Compound, System, Functional, Remark, Result
aqueous-phase scission of the germanium–silicon bond in Ge(OH)F₂-SiH₃ (a molecular model for SiGe) by HF, "3 additional explicit water molecules, 1 M etchant, associative pathway, not the lowest path found", ωB97M-V/C-PCM//B3LYP-D4, this method missed its lab check; ωB97M-V's barriers for Ge and SiGe are far above those from measured etch rates, Gibbs energy of activation at 25 °C taken as the largest increase from the reactants or any preceding minimum 200.1 kJ mol⁻¹
"water-induced silicon–oxygen bond rupture in a cluster model of P2O5–SiO2 glass, SiF₃-OPO(OH)₂, in aqueous media", "associative mechanism, in pure water, 3 extra water molecules treated explicitly", LC-ωPBE-D3(BJ)/SMD//B3LYP-D4, this method missed its lab check, "Gibbs energy of activation at 25 °C taken as the largest increase from the reactants or any preceding minimum 29.4 kJ mol⁻¹; log10 k (Eyring, per bond, k in s⁻¹, 25 °C, pure water) 7.6"
the aqueous cleavage of the Al-P bond of Al(OH)2(H2O)-PH2 (a cluster model of AlP) by HCl, "3 further explicit waters, etchant at 1 mol/L, its parts already together, an alternative to the lowest path found, a path on which the metal first binds the new group", DLPNO-CCSD(T)/CBS//B3LYP-D4 plus ωB97M-V/SMD solvation, "this method missed its lab check; the metal has fewer neighbors than in many solids, so may react far more easily than its film; the metal may hold too few waters; ωB97M-V's barriers on metals are below measured ones", Gibbs energy of activation at 25 °C taken as the largest increase from the reactants or any preceding minimum 54.2 kJ mol⁻¹
"cleavage of Si-O in Si(CF₃)(OH)₂-OSiH₃ by H₃PO₄ in water, Si(CF₃)(OH)₂-OSiH₃ being a cluster model of either a low-k film or a silane monolayer", "associative attack at 1 molar etchant, with 3 more water molecules included explicitly", PBE0-D3(BJ)/SMD//B3LYP-D4, this method missed its lab check, Gibbs energy of activation at 25 °C taken as the largest increase from the reactants or any preceding minimum 50.7 kJ mol⁻¹; decadic logarithm of the Eyring–Polanyi rate per bond in s⁻¹ at 25 °C with etchant at 1 mol dm⁻³ 3.9
"oxidation of the Ge-Ge bond of cluster-model germanium, GeH(OH)₂-GeH₃, by H₂O₂ with added F⁻ in water", "nonconcerted oxidation, 3 additional explicit H₂O, 1 M preformed etchant complex", r2SCAN-D4/SMD//B3LYP-D4, this method missed its lab check; ωB97M-V's barriers for Ge and SiGe are far above those from measured etch rates, Gibbs energy of activation at 25 °C taken as the largest increase from the reactants or any preceding minimum 75.4 kJ mol⁻¹; log10 of the Eyring rate constant per bond (s⁻¹) at 25 °C and 1 M preassociated etchant -0.4
aqueous-phase scission of the zinc–sulfur bond in Zn(OH)(H₂O)₂-SH (a molecular model for ZnS) by HBr, "3 extra explicit H2O, [preassociated etchant] = 1 M, direct route, no adduct", ωB97M-V/SMD//B3LYP-D4, "this method missed its lab check; the metal has fewer neighbors than in many solids, so may react far more easily than its film; the metal may hold too few waters; ωB97M-V's barriers on metals are below measured ones", "overall free-energy barrier ΔG‡ (25 °C, largest climb from the reactants or any earlier minimum, even an off-pathway one) 58.9 kJ mol⁻¹; log10 of the Eyring rate constant per bond (s⁻¹) at 25 °C and 1 M preassociated etchant 2.5"
"the aqueous oxidation of the Si-Si bond of SiHF-Si on an edge of a ten-atom cage cut from silicon and capped with H, as on a (100) face (a cluster model of silicon) by H2O2 with NH3", "3 further explicit waters, etchant at 1 mol/L, its parts already together, multistep oxidation", ωB97M-V/SMD//B3LYP-D4, this method missed its lab check, Gibbs energy of activation at 25 °C taken as the largest increase from the reactants or any preceding minimum 25.5 kJ mol⁻¹; log10 of the Eyring rate constant per bond (s⁻¹) at 25 °C and 1 M preassociated etchant 8.3
Si-N cleavage reaction in silicon nitride wet etching by aqueous HF₂⁻ (model cluster Si(OH)₃-NH₂), "associative attack at 1 molar etchant, with 6 more water molecules included explicitly", ωB97M-V/SMD//B3LYP-D4, this method missed its lab check; ωB97M-V's Si-N barriers are far below those from measured etch rates, Gibbs energy of activation at 25 °C taken as the largest increase from the reactants or any preceding minimum 23.9 kJ mol⁻¹; decadic logarithm of the Eyring–Polanyi rate per bond in s⁻¹ at 25 °C with etchant at 1 mol dm⁻³ 8.6; log_10 of the per-bond second-order Eyring rate constant (M⁻¹ s⁻¹) at 25 °C in the dilute limit 8.6
the aqueous cleavage of the Si-N bond of Si(NH2)(OH)2-NHSiH3 (a cluster model of silicon nitride) by HF2⁻ with NH4⁺, "3 further explicit waters, etchant at 1 mol/L, its parts already together, associative path", PBE0-D3(BJ)/SMD//B3LYP-D4, "this method missed its lab check; probably overstates the barrier, as another protonated group would leave first; ωB97M-V's Si-N barriers are far below those from measured etch rates", Gibbs energy of activation at 25 °C taken as the largest increase from the reactants or any preceding minimum 43.1 kJ mol⁻¹; log10 of the Eyring rate constant per bond (s⁻¹) at 25 °C and 1 M preassociated etchant 5.2
Si-N cleavage reaction in silicon nitride wet etching by aqueous OH⁻ (model cluster SiF₃-NHSiH₃), "6 additional explicit water molecules, 1 M etchant, associative pathway, not the lowest path found", r2SCAN-D4/SMD//B3LYP-D4, this method missed its lab check; ωB97M-V's Si-N barriers are far below those from measured etch rates, Gibbs energy of activation at 25 °C taken as the largest increase from the reactants or any preceding minimum 49.0 kJ mol⁻¹
aqueous-phase scission of the indium–phosphorus bond in In(OH)₂(H₂O)-PH₂ (a molecular model for InP) by HF, "6 additional explicit waters, etchant concentration 1 mol/L, via initial coordination of the entering group to the metal", PBE0-D3(BJ)/SMD//B3LYP-D4, "this method missed its lab check; the metal has fewer neighbors than in many solids, so may react far more easily than its film; the metal may hold too few waters; ωB97M-V's barriers on metals are below measured ones", "overall free-energy barrier ΔG‡ (25 °C, largest climb from the reactants or any earlier minimum, even an off-pathway one) 88.0 kJ mol⁻¹; decadic logarithm of the Eyring–Polanyi rate per bond in s⁻¹ at 25 °C with etchant at 1 mol dm⁻³ -2.6"
the aqueous oxidation of the Si-Si bond of SiF3-SiH2F (a cluster model of silicon) by HO2⁻, "3 further explicit waters, etchant at 1 mol/L, multistep oxidation", ωB97M-V/SMD//B3LYP-D4, this method missed its lab check, Gibbs energy of activation at 25 °C taken as the largest increase from the reactants or any preceding minimum 47.1 kJ mol⁻¹; decadic logarithm of the Eyring–Polanyi rate per bond in s⁻¹ at 25 °C with etchant at 1 mol dm⁻³ 4.5
aqueous cleavage of the Si-O bond of Si(OH)3-OB(OH)3⁻ (a cluster model of borosilicate glass) by HF2⁻ with NH4⁺, "microsolvated by 3 additional H2O, c(preassociated etchant) = 1 mol/L, associative path", r2SCAN-D4/SMD//B3LYP-D4, this method missed its lab check, Gibbs energy of activation at 25 °C taken as the largest increase from the reactants or any preceding minimum 47.0 kJ mol⁻¹; log10 of the Eyring rate constant per bond (s⁻¹) at 25 °C and 1 M preassociated etchant 4.6
aqueous-phase scission of the scandium–oxygen bond in Sc(OH)F(H₂O)-OSc(OH)₂(H₂O) (a molecular model for Sc₂O₃) by H₃PO₄, "3 additional explicit waters, etchant concentration 1 mol/L, via initial coordination of the entering group to the metal", LC-ωPBE-D3(BJ)/SMD//B3LYP-D4, "this method missed its lab check; the metal has fewer neighbors than in many solids, so may react far more easily than its film; the metal may hold too few waters; ωB97M-V's barriers on metals are below measured ones; forms with a further bridge, which can be much lower, were left out", Gibbs energy of activation at 25 °C taken as the largest increase from the reactants or any preceding minimum 50.1 kJ mol⁻¹; decadic logarithm of the Eyring–Polanyi rate per bond in s⁻¹ at 25 °C with etchant at 1 mol dm⁻³ 4.0
aqueous H₃PO₄ etch reaction that breaks the In-O bond of [In(OH)₃-OSi(OH)₃]⁻ (In-silicate model cluster), "3 additional explicit waters, etchant concentration 1 mol/L, via initial coordination of the entering group to the metal", PBE0-D3(BJ)/SMD//B3LYP-D4, "this method missed its lab check; a structure keeps a stray imaginary mode; the metal has fewer neighbors than in many solids, so may react far more easily than its film; the metal may hold too few waters; ωB97M-V's barriers on metals are below measured ones; forms with a further bridge, which can be much lower, were left out", Gibbs energy of activation at 25 °C taken as the largest increase from the reactants or any preceding minimum 34.3 kJ mol⁻¹
cleavage of the Zr–O bond of the zirconium silicate cluster model Zr(OSiH₃)₂(OH)-OSiH₃ by HF₂⁻ in water, "3 additional explicit waters, etchant concentration 1 mol/L, via initial coordination of the entering group to the metal", PBE0-D3(BJ)/SMD//B3LYP-D4, "this method missed its lab check; another path, with a much lower barrier, may be taken instead; the metal has fewer neighbors than in many solids, so may react far more easily than its film; the metal may hold too few waters; ωB97M-V's barriers on metals are below measured ones; forms with a further bridge, which can be much lower, were left out", Gibbs energy of activation at 25 °C taken as the largest increase from the reactants or any preceding minimum 56.0 kJ mol⁻¹; decadic logarithm of the Eyring–Polanyi rate per bond in s⁻¹ at 25 °C with etchant at 1 mol dm⁻³ 3.0
Si–O bond cleavage by aqueous F⁻ in the low-k organosilicate cluster model Si(CH₃)(OH)₂-OSiH₃, "associative attack at 1 molar etchant, with 2 more water molecules included explicitly", r2SCAN-D4/SMD//B3LYP-D4, this method missed its lab check, Gibbs energy of activation at 25 °C taken as the largest increase from the reactants or any preceding minimum 45.4 kJ mol⁻¹; decadic logarithm of the Eyring–Polanyi rate per bond in s⁻¹ at 25 °C with etchant at 1 mol dm⁻³ 4.8
"cluster-model (Si10, H-capped, (100)-like) edge SiH(OH)-Si bond under oxidation by H₂O₂ with HF in aqueous solution", "nonconcerted oxidation, 3 additional explicit H₂O, 1 M preformed etchant complex", PBE0-D3(BJ)/SMD//B3LYP-D4, this method missed its lab check, Gibbs energy of activation at 25 °C taken as the largest increase from the reactants or any preceding minimum 67.2 kJ mol⁻¹; log10 of the Eyring rate constant per bond (s⁻¹) at 25 °C and 1 M preassociated etchant 1.0
aqueous cleavage of the B-O bond of B(OH)F-OSi(OH)3 (a cluster model of borosilicate glass) by HO2⁻ (keeping its O-O bond), "3 additional explicit water molecules, 1 M etchant, associative pathway, not the lowest path found", ωB97M-V/C-PCM//B3LYP-D4, this method missed its lab check, Gibbs energy of activation at 25 °C taken as the largest increase from the reactants or any preceding minimum 85.4 kJ mol⁻¹
the aqueous oxidation of the Si-H bond of SiH(GeH3)2-H (a cluster model of SiGe) by ClO⁻, "3 further explicit waters, etchant at 1 mol/L, multistep oxidation", ωB97M-V/SMD//B3LYP-D4, "this method missed its lab check; only the oxidant's O transfer was searched, and its Cl transfer may be much faster", Gibbs energy of activation at 25 °C taken as the largest increase from the reactants or any preceding minimum 100.4 kJ mol⁻¹; decadic logarithm of the Eyring–Polanyi rate per bond in s⁻¹ at 25 °C with etchant at 1 mol dm⁻³ -4.8; log_10 of the per-bond second-order Eyring rate constant (M⁻¹ s⁻¹) at 25 °C in the dilute limit -4.8
aqueous hydrolysis of the silicon–nitrogen bond by H2O in silicon nitride modeled as the SiF₃-NHSiH₃ cluster, "associative mechanism, in pure water, 2 extra water molecules treated explicitly", LC-ωPBE-D3(BJ)/SMD//B3LYP-D4, this method missed its lab check; ωB97M-V's Si-N barriers are far below those from measured etch rates, "Gibbs energy of activation at 25 °C taken as the largest increase from the reactants or any preceding minimum 44.5 kJ mol⁻¹; log10 k (Eyring, per bond, k in s⁻¹, 25 °C, pure water) 5.0"
"Si-H bond oxidation by H₂O₂ together with HF in water, with the SiH₂(SiH₃)-H cluster representing silicon", "nonconcerted oxidation, 3 additional explicit H₂O, 1 M preformed etchant complex", DLPNO-CCSD(T)/CBS//B3LYP-D4 plus ωB97M-V/SMD solvation, this method missed its lab check, Gibbs energy of activation at 25 °C taken as the largest increase from the reactants or any preceding minimum 148.1 kJ mol⁻¹; log10 of the Eyring rate constant per bond (s⁻¹) at 25 °C and 1 M preassociated etchant -13.2
Ge–H bond scission by NH₂O⁻(aq) in the GeH₂(GeH₃)-H cluster model of germanium, "3 additional explicit water molecules, 1 M etchant, associative pathway, not the lowest path found", PBE0-D3(BJ)/SMD//B3LYP-D4, this method missed its lab check; ωB97M-V's barriers for Ge and SiGe are far above those from measured etch rates, Gibbs energy of activation at 25 °C taken as the largest increase from the reactants or any preceding minimum 120.4 kJ mol⁻¹
"H₃PO₄ attack on the Hf-O bond of the cluster Hf(OH)₃-OTi(OH)₃ representing doped or mixed HfO₂, aqueous phase", "3 additional explicit waters, etchant concentration 1 mol/L, via initial coordination of the entering group to the metal", r2SCAN-D4/SMD//B3LYP-D4, "this method missed its lab check; the metal has fewer neighbors than in many solids, so may react far more easily than its film; the metal may hold too few waters; ωB97M-V's barriers on metals are below measured ones; forms with a further bridge, which can be much lower, were left out", Gibbs energy of activation at 25 °C taken as the largest increase from the reactants or any preceding minimum 68.2 kJ mol⁻¹; decadic logarithm of the Eyring–Polanyi rate per bond in s⁻¹ at 25 °C with etchant at 1 mol dm⁻³ 0.8